First-principles data

compound & symmetry & case & theory & remark & calculated band-gap energy [eV] \\
\hline
TlAgSe & P4/nmm & - & r2SCANh & - & 1.06 \\
Al$_3$Co$_4$Ge & P4/mmm, No. 123 & (001) in-plane biaxial strain of -3% & HISS & - & 0.00 \\
CuPS & Pnma & - & HSE12s & doubtful & 0.61 \\
MgCsRbBrCl$_3$ & I4mm, No. 107 & - & PBEsol+D3(BJ)+SOC & - & 4.69 \\
In$_2$VNb$_5$ & I4/mmm, No. 139 & - & r2SCAN meta-GGA & - & 0.00 \\
Sc$_3$As$_2$S & P$\bar{3}$m1, No. 164 & - & r2SCAN meta-GGA & - & 0.00 \\
LaY2Al9 & R-3m & - & M06-SX & - & 0.00 \\
Ti5Te & Cmmm & at 4 GPa & HSE06 hybrid DFT & - & 0.00 \\